{"compound": "4H-SiC", "space_group": "P63mc", "system": "Au on Si's site, 4H polytype, charge 0, spin 3/2, on the hexagonal site of Si, about C3v symmetry, nucleus: Si with 4 C at 1.86 to 1.88 Å, 3.11 Å from the atom with the most spin, mean of 3 alike", "method": "r2SCAN on HSE06 geometries", "net spin on the atom (in its Voronoi cell) [electrons]": 0.016}
{"compound": "amorphous In-Ga-Zn-O (In:Ga:Zn = 1:1:4)", "system": "O atom (bonded to 1 In and 3 Zn; 3.79 Å from the defect) at an O vacancy with one H 2.9 Å away (charge -1; as H on metal; the missing O was bonded to 4 Zn; the metals nearest to the vacant site are Zn at 1.1 Å, Zn at 1.6 Å, Zn at 2.2 Å, Zn at 3.2 Å and Zn at 3.3 Å)", "method": "LAK on r2SCAN geometries", "remark": "such values missed their lab check; a learned potential made the glass; metals trap two of the electrons, and in HSE06 such forms are almost never as stable as charge +1; includes a lasting rearrangement of the glass", "quadrupole coupling C_Q of ¹⁷O [MHz]": -1.09}
{"compound": "InP", "system": "P on the In site (P_In), total spin moment of 0 μB in the +2 charge state and 1 μB in the +1 charge state", "method": "r2SCAN meta-GGA", "remark": "this method missed its lab check", "transition level above valence band (+2/+1) [eV]": 0.69, "transition level below conduction band (+2/+1) [eV]": 0.34}
{"compound": "N2H4(ads) → NH2NH(ads) + H(ads) on Rh(211) at a CH2CHCH2 precoverage of 2.8 nm⁻²", "system": "cell cross-section 1.07 nm^2", "method": "harmonic transition-state theory on optB88-vdW//rev-vdW-DF2", "remark": "the same calculation in rev-vdW-DF2 missed its lab check on clean surfaces' barriers", "log10 of the forward rate constant in s⁻¹ (200 °C)": 7.1, "log10 of the forward rate constant in s⁻¹ (300 °C)": 8.1, "log10 of the forward rate constant in s⁻¹ (400 °C)": 8.9}
{"compound": "amorphous Ga-Zn oxide (Ga:Zn = 5:1)", "system": "O atom (of a hydroxyl; neighbours Ga at 1.91 Å (which has 4 O), Zn at 1.98 Å (4 O), Zn at 2.24 Å (5 O); H at 1.005 Å; 1.01 Å from the defect) at an O vacancy holding two H (charge +2; as one H on metal and a hydroxyl; the missing O was bonded to 3 Ga; nearest metals Ga at 1.8 Å, Ga at 1.8 Å, Ga at 2.5 Å, Ga at 3.3 Å and Ga at 3.4 Å)", "method": "r2SCAN meta-GGA", "remark": "such values missed their lab check; a learned potential made the glass", "quadrupole coupling C_Q of ¹⁷O [MHz]": -3.37, "field-gradient asymmetry η": 0.85}
{"compound": "adsorbate-free Al(111)", "system": "gain peak (mostly the antisymmetric C-H stretch of CH2 bonded to C and Ru) in the infrared difference spectrum (after less before, reacting groups only, field normal to the surface, 20 cm-1 line width) of the step Ru(dmbd)(CO)3 → Ru(dmbd)(CO)2* + CO* (dmbd = 2,3-dimethylbutadiene), supercell cross-section 1.1 nm²", "method": "r2SCAN+rVV10", "remark": "such values missed their lab check in r2SCAN+rVV10; the product may have lower forms", "harmonic wavenumber [cm-1]": 3163}
{"compound": "amorphous SiOCN containing 11 atomic percent hydrogen (modeled as Si40O40N18C10H14)", "system": "reaction Si-C + HBr → Si-Br + H-C of one molecule with one Si-C bond, at one 1.98 Å bond picked for a low transition state and for a low product, with the attacked Si bonded to 2 O, 1 N and 1 C, and the leaving C to 2 H and 2 Si at angles of 97°, 109° and 140° to the bond, in the product", "method": "r2SCAN+rVV10", "remark": "the glass is a bond-switching model", "distance from the attacked Si to the leaving C [Å]": 3.57, "distance from the attacked Si to the molecule's Br [Å]": 2.22, "distance from the molecule's Br to the transferred H [Å]": 3.91, "distance from the leaving C to the transferred H [Å]": 1.09}
{"compound": "2H-WSe2", "system": "O incorporated on the Se sublattice neighboring H in an interstitial position (O_Se–H_i), 2H polytype, at the measured lattice, charge +1, C3v symmetry, local vibrational mode: the 2nd highest of 4, a bend or wag of H across its bond to O, 2-fold degenerate", "method": "r2SCAN meta-GGA", "share of the mode's kinetic energy (on the defect's H)": 0.88, "share of the mode's kinetic energy (on the defect's O)": 0.12}
{"compound": "GaAs", "system": "Mg incorporated on the Ga sublattice neighboring Li in an interstitial position (Mg_Ga–Li_i), lowest-energy configuration for each charge state", "method": "DD-r2SCAN", "lowest principal value of the elastic dipole (positive if it expands the crystal) (charge 0) [eV]": 5.9, "middle principal value of the elastic dipole (positive if it expands the crystal) (charge 0) [eV]": 7.3, "highest principal value of the elastic dipole (positive if it expands the crystal) (charge 0) [eV]": 7.3}
{"compound": "p(2×2)-O on Ir(111) at a quarter monolayer in fcc hollows", "system": "band of the bend of CH bonded to two C and Ru (mixed with the C-C stretch of CH bonded to two C and Ru; the highest in wavenumber of 6 such; 2 modes per cell) at the reacting site after the step RuCp2 → Ru(C5H5)* + C5H5*, supercell cross-section 1.0 nm²", "method": "r2SCAN+rVV10", "remark": "the product may have lower forms", "share of the named motion in the band [%]": 58}
{"compound": "TiSi2", "space_group": "Fddd", "system": "unsupported (111) film with a thickness of 0.87 nm, made, cell setting a shortest and c longest, 14 layers thick, Si termination top and bottom with the cut 0.28 Å above the next Si layer, ordered adsorbed O at 4.4 nm⁻² on the top side only, 300 K, current flowing along [1-10]", "method": "RPBE on rescaled r2SCAN geometries", "remark": "not checked against measurements; partly reconstructed from the ideal cut", "ballistic conductance per width (Fermi level shifted by -0.2 eV) [G₀/nm]": 4.97, "ballistic conductance per width (Fermi level shifted by -0.1 eV) [G₀/nm]": 5.04, "ballistic conductance per width (Fermi level shifted by +0.1 eV) [G₀/nm]": 3.43, "ballistic conductance per width (Fermi level shifted by +0.2 eV) [G₀/nm]": 3.49}
{"compound": "van der Waals heterobilayer of ZnBr2 (CdI2 structure) on PtSe2, antiparallel, in AbC AcB stacking", "system": "site order bottom to top, uppercase = anion, coherently strained layers", "method": "rev-vdW-DF2 with spin-orbit coupling", "remark": "not checked against measurements", "valence band maximum relative to the vacuum above (at Γ) [eV]": -5.460, "share of the valence band maximum on layer 1 from the bottom [%]": 100, "share of the valence band maximum on layer 2 from the bottom [%]": 0.00, "conduction band minimum relative to the vacuum above (at 0.44 of the way from Γ to M) [eV]": -4.312, "share of the conduction band minimum on layer 1 from the bottom [%]": 97, "share of the conduction band minimum on layer 2 from the bottom [%]": 3}
{"compound": "Ge(111), with one H on each top Ge atom", "system": "etch step (*Ge)2GeCl2 + HCl(g) → (*Ge)GeCl3 + *GeH (HCl breaking the Ge-Ge back bond; once the site has reacted with 1 HCl), 1.25 nm² cell", "method": "HSE06-D3(BJ)//r2SCAN+rVV10", "remark": "not checked against measurements", "adsorption energy before reaction (negative if bound) [eV]": -0.29, "reaction energy (from the separated reactants to the product) [eV]": 0.06}
{"compound": "hydrogen-passivated Si(100)-2×1 surface with a single H on every dimer atom", "system": "surface Si atom (bonded to 3 Si, and to V of the adsorbate; level with the adsorbate-free surface's top heavy atom) beside the adsorbed product of the step Si-H* + VO(OiPr)3 → Si-VO(OiPr)2* + iPrOH, at a coverage of 0.85/nm²", "method": "r2SCAN on r2SCAN+rVV10 geometries", "remark": "the product may have lower forms", "Bader charge of Si (ground state) [e]": -0.03, "Bader charge of Si (with the core hole, counting its charge) [e]": -1.30}
{"compound": "insertion channel of the gas-phase GeH2 + ScCl3 reaction leading to Sc(GeH2Cl)Cl2", "method": "PBE0-D3(BJ)//ωB97X-D3(BJ)", "remark": "the same calculation in ωB97M-V missed its lab check on transition metals' reaction enthalpies; the bond is only partly broken in the product", "reaction enthalpy at 298 K [kJ/mol]": -147.9}
{"compound": "HI adsorbed on Mo(110) precovered with 2.7 CH2CHCH2 per nm²", "system": "1.12 nm² cell", "method": "r2SCAN+rVV10//rev-vdW-DF2", "remark": "the same calculation in rev-vdW-DF2 missed its lab check on clean surfaces", "adsorption energy (negative if bound) [eV]": -0.87}
{"compound": "HfC", "space_group": "Fm-3m", "system": "Fe migration by the vacancy mechanism, on C's site, paired with a vacancy of C, rich limits set by the pure elements or spontaneous vacancies, ignoring other compounds", "method": "optB86b-vdW on r2SCAN geometries", "remark": "the same calculation in r2SCAN missed its lab check; diffusion in real samples may be far faster", "activation energy of diffusion with equilibrium vacancies (Hf-rich) [eV]": 2.18, "activation energy of diffusion with equilibrium vacancies (C-rich) [eV]": 3.60}
{"compound": "amorphous In-Ga oxide (In:Ga = 1:5)", "system": "O atom (bonded to 1 In and 2 Ga; 3.19 Å from the defect) at an O vacancy holding one H (charge -1; as H on metal; the missing O was bonded to 1 In and 2 Ga; nearest metals Ga at 1.4 Å, Ga at 1.6 Å, In at 2.4 Å, Ga at 2.8 Å and Ga at 3.4 Å)", "method": "r2SCAN meta-GGA", "remark": "not checked against measurements; a learned potential made the glass; metals trap two of the electrons, and in HSE06 such forms are almost never as stable as charge +1; without the cell's charged background, about 0.2 eV higher per unit of positive charge; with the core hole its sign may differ", "initial-state O 1s binding-energy shift (relative to its element's mean in the defect-free film) [eV]": 0.14, "initial-state O 1s binding-energy shift (relative to the same atom without the defect) [eV]": 0.17}
{"compound": "amorphous indium-gallium oxide (3:1 In:Ga)", "system": "Ga atom (bonded to 4 O; 3.67 Å from the defect) at an O vacancy (charge +2; the missing O was bonded to 3 In and 1 Ga; nearest metals In at 2.0 Å, In at 2.0 Å, Ga at 2.2 Å, In at 2.6 Å and Ga at 3.7 Å)", "method": "LAK on r2SCAN geometries", "remark": "such values missed their lab check; a learned potential made the glass; the sign means little, as η is near 1", "quadrupole coupling C_Q of ⁷¹Ga [MHz]": -23.3}
{"compound": "hydroxylated h-La2O3(0001) with 10.0 OH nm⁻²", "system": "C atom (bonded to 3 H and C; one of 2 alike) of intact adsorbed acetylacetone (enol), at a coverage of 0.83/nm²", "method": "HSE06 ΔSCF on r2SCAN+rVV10 geometries", "remark": "its lab check passed, but had no case like this; one of several forms of this termination; the surface is metastable, as it has a lower form; at best metastable, as a reacted form is lower; a bond of the surface opens; a little less sure, as it converged slowly", "core-level C 1s binding energy (from the vacuum level of the adsorbate-free surface, calibrated to one measured line) [eV]": 288.67}
{"compound": "O vacancy with added F near the interface of SiO2 on the polar faces of 4H-SiC", "system": "0.7 Å from interface 2 on the amorphous SiO2 side, C-face (000-1) 4H-SiC/SiO2 interface", "method": "r2SCAN meta-GGA", "remark": "one site in one model; not checked against measurements", "binding energy (positive if bound) relative to a free F atom (charge +1 before and after) [eV]": 5.38}
{"compound": "adsorbate-free Ta(110)", "system": "band of the skeletal bend at CH bonded to two C and two Ta (mixed with the skeletal bend at Ta bonded to two C and 10 Ta; the higher in wavenumber of 2 such; one mode per cell) at the reacting site after the step RuCp2 → Ru(C5H5)* + C5H5*, supercell cross-section 1.2 nm²", "method": "rev-vdW-DF2", "remark": "such values missed their lab check in r2SCAN+rVV10; the product may have lower forms", "harmonic wavenumber [cm-1]": 666}
{"compound": "m-HfO2", "system": "In incorporated on the Hf sublattice neighboring Lu incorporated on the Hf sublattice (In_Hf–Lu_Hf), net magnetization 1 μB (q = -1), 0 μB (q = -2), metastable geometry for q = -2", "method": "HSE06 hybrid DFT", "remark": "one charge is never the lowest (negative U); the pair isn't bound at some charges; the host also self-traps holes; from an extrapolated curve; such barriers missed their lab check, and real ones can be far lower", "classical capture barrier from the configuration-coordinate curves (hole capture at charge -2) [eV]": 0.00, "Marcus capture barrier (hole capture at charge -2) [eV]": 0.00}
{"compound": "O monovacancy near the interface of Al2O3-capped, As-terminated GaAs(001)", "system": "d = 2.2 Å from interface 1 (upper As-terminated GaAs(001)/a-Al2O3 interface) into amorphous Al2O3, coordinated by 4 Al", "method": "TASK", "remark": "one site in one model; a nearby site is lower; a lower state of another sort isn't counted; includes a wider rearrangement of the stack; not converged with the cell's size; a lower structure may be missing; the same calculation in HSE06 missed its lab check", "transition level above valence band of GaAs (+2/0) [eV]": 0.33}
{"compound": "Si interstitial defect near the interface between SiO2 and the underlying Si3N4", "system": "1.8 Å into the amorphous SiO2 from interface 1, bonded to 1 N + 2 O + 1 Si at charge +2, bonded to 2 O + 2 Si at charge 0, Fermi level at the VBM of amorphous Si3N4, against Si", "method": "HISS", "remark": "one site in one model; includes a wider rearrangement of the stack; the defect moves or rebonds away from this site; not checked against measurements", "formation energy (charge 0) [eV]": 2.03}
{"compound": "reaction CH3CH2OH* → CH3CHOH* + H* on Ru(0001) precovered with 1.3 hfac per nm²", "system": "1.59 nm² cell, hfac: hexafluoroacetylacetonate", "method": "rev-vdW-DF2", "C-H distance in the transition state (breaking bond) [Å]": 1.59, "magnitude of the transition state's imaginary frequency (rigid slab) [cm-1]": 876, "net Bader charge on the adsorbate in the transition state [e]": -0.02, "zero-point correction to the forward barrier [eV]": -0.18}
{"compound": "CoSi2", "space_group": "Fm-3m", "system": "cleavage through a sheet of In on Si sites in the (111) plane, fluorite-type structure, 2.05 In per nm² or 1 per 4 primitive cells of the plane, neutral cell, cut between atomic planes 1.53 Å apart, with Si outermost on both sides", "method": "PBEsol on rescaled r2SCAN geometries", "remark": "not checked against measurements", "change in the rigid work of separation per In atom (from the pure crystal's) [eV]": -0.99, "peak traction (in rigid separation, estimated at r2SCAN's peak opening) [GPa]": 25.5, "relative change in the peak traction (from the pure crystal's, estimated at r2SCAN's peak opening) [%]": -12.5}
{"compound": "gaseous Zr(CH2tBu)Cl3", "system": "name: trichloro(neopentyl)zirconium", "method": "binary-encounter-Bethe (BEB) theory on G0W0 levels//ωB97X-D3(BJ)", "remark": "not checked against measurements", "peak total electron-impact ionization cross section [Å²]": 29.0, "electron energy at the peak of the ionization cross section [eV]": 71}
{"compound": "zinc-blende CdTe", "space_group": "F-43m", "system": "interstitial B, with the pure elements as reservoirs", "method": "r2SCAN+rVV10 with HSE06 band edges", "remark": "a lower state may be missing; not checked against measurements", "formation energy with Fermi level in mid gap [eV]": 3.63, "most stable charge with Fermi level in mid gap [e]": 1}
{"compound": "Ga vacancy near the Si3N4 interface on both polar faces of Al0.25Ga0.75N", "system": "depth 3.9 Å in Al0.25Ga0.75N, interface 2 = N-polar (000-1) Al0.25Ga0.75N meeting Si3N4, 4 N nearest neighbours", "method": "r2SCAN meta-GGA", "remark": "one site in one model; the defect moves or rebonds away from this site; not converged with the cell's size; the same calculation in HSE06 missed its lab check", "transition level above valence band of Al0.25Ga0.75N (-2/-3) [eV]": 2.11}
{"compound": "MgO", "space_group": "Fm-3m", "system": "Sc on Mg's site next to Ti on Mg's site, charge +1, spin 1, about C2v symmetry, nucleus: O with 4 Mg at 2.07 to 2.16 Å, 1 Sc at 2.11 Å and 1 Ti at 2.15 Å, 2.15 Å from the atom with the most spin, mean of 2 alike", "method": "r2SCAN on HSE06 geometries", "remark": "in a test radical the isotropic part was over 25% off the all-electron value", "isotropic ¹⁷O hyperfine coupling a [MHz]": -0.73, "axial ¹⁷O hyperfine coupling b (A∥ = a + 2b) [MHz]": 1.74}
{"compound": "the reaction 5/3 Ni2Al3(s) + NiCl2(g) → 13/3 NiAl(s) + 1/3 [AlCl3]2(g)", "method": "optB88-vdW//rev-vdW-DF2", "remark": "this method missed its lab check, putting depositions too far uphill", "electronic reaction energy [eV]": -4.19, "reaction free energy with each gas at 1 bar (200 °C) [eV]": -3.68, "reaction free energy with each gas at 1 bar (300 °C) [eV]": -3.57, "reaction free energy with each gas at 1 bar (400 °C) [eV]": -3.47}